First-principles data

AgCu2MnSe4 [I-42m], Pb substituting for Mn, 1 in 4 by HSE06 hybrid DFT => net spin magnetisation per cell 5.071 μB, largest local magnetic moment (spin contribution) 4.178 μB
alpha-Ge<sub>3</sub>N<sub>4</sub>, Li on the Ge site (site 1 of 2), sublattice concentration 1/12 by DFT (PBEsol) (remark: doubtful: the cell isn't fully relaxed) => net spin magnetisation per cell 2.5 μB, largest local magnetic moment (spin contribution) 0.502 μB
tetragonal KC [I4<sub>1</sub>/acd, tetragonal], B on the C site, sublattice concentration 1/16 by r2SCAN meta-GGA => net spin magnetisation per cell 1 μB, largest local magnetic moment (spin contribution) 0.166 μB
orthorhombic ordered CdSe<sub>0.5</sub>Te<sub>0.5</sub> [Pmm2, orthorhombic], neutral Cd-site vacancy (site 5 of 6), 24-atom simulation cell by r2SCAN+D3(BJ)-ATM (remark: doubtful) => net spin magnetisation per cell 0.296 μB, largest local magnetic moment (spin contribution) 0.041 μB
monoclinic BaMoO<sub>4</sub> [C2/c, monoclinic], As on the Mo site, sublattice concentration 1/4 by mBJ => net spin magnetisation per cell 1 μB, largest local magnetic moment (spin contribution) 0.261 μB
ZnHfN2 [I-42d], C substituting for N, 1 in 16 by DFT (PBEsol) => net spin magnetisation per cell 1 μB, largest local magnetic moment (spin contribution) 0.358 μB
orthorhombic CoPdZnO<sub>4</sub> [Imma, orthorhombic], Cd on the Zn site, sublattice concentration 1/4 by r2SCAN meta-GGA (remark: doubtful) => net spin magnetisation per cell 0.003 μB, degree of spin polarisation around E<sub>F</sub> 32.53 %
CaCr2HfO6 [R3], Ni substituting for Cr (site 1 of 2), 1 in 8 by r2SCAN+rVV10 => net spin magnetisation per cell 0.003 μB, largest local magnetic moment (spin contribution) 2.491 μB
orthorhombic TiClI<sub>2</sub> [Ama2, orthorhombic], neutral Ti-site vacancy, 32-atom simulation cell by r2SCAN meta-GGA => net spin magnetisation per cell 3.995 μB, largest local magnetic moment (spin contribution) 0.969 μB
delafossite CuInO2 [R-3m], Gd substituting for In, 1 in 7 by SCAN+rVV10 => net spin magnetisation per cell 7 μB, largest local magnetic moment (spin contribution) 6.827 μB
rhombohedral ordered InP<sub>0.75</sub>Sb<sub>0.25</sub> [R3m, rhombohedral], neutral P-site vacancy (site 3 of 3), 32-atom simulation cell by mBEEF (remark: doubtful) => net spin magnetisation per cell 0.482 μB, largest local magnetic moment (spin contribution) 0.057 μB
hexagonal perovskite NaBa<sub>3</sub>Ru<sub>2</sub>O<sub>9</sub>, Mn on the Ru site, sublattice concentration 1/4 by r2SCAN+rVV10 (remark: not the ground state) => net spin magnetisation per cell 9 μB, largest local magnetic moment (spin contribution) 2.051 μB